DFT results

formula  case  theory  remark  log10(k/s⁻¹) for barrier crossing from the adsorbed state at 25 °C  log10(k/s⁻¹) for barrier crossing from the adsorbed state at 250 °C  log10(k/s⁻¹) for barrier crossing from the adsorbed state at 600 °C
β-Si3N4(0001) with 6.0 NH2 and 6.0 NH per nm²  etch step (*N)2(*NH)Si(OCH3) + HF(g) + H2O(g) → (*N)2(*NH)SiF + CH3OH(g) + H2O(g) (HF replacing OCH3, with H2O as the proton's relay), 1.50 nm² cell  transition-state theory on HSE06-D3(BJ)//r2SCAN+rVV10 with a ωB97M-V cluster correction  r2SCAN+rVV10 missed its lab check on barriers; a lower path may exist  -17.7  -5.1  1.6